crystal	symmetry	method	cell volume per atom [Å³ per atom]
Al(SO₄)F	Pna2₁	HSE06	11.7